DFT results

α-SnO, dilute Sn-site Ti (Ti_{Sn}) | r2SCAN+rVV10 | enthalpy of solution at saturation: 2.59 eV | relaxation volume ΔV_rel: -7.3 Å³ per solute atom | μ_solute: 0.5 μ_B | binding energy E_b of the most strongly bound adjacent solute–vacancy pair: 1.07 eV
La2C2Cl(100) (space group C2/c), terminated by half a layer of Cl over La | r²SCAN | mean in-plane tensile surface stress: 0.1 N/m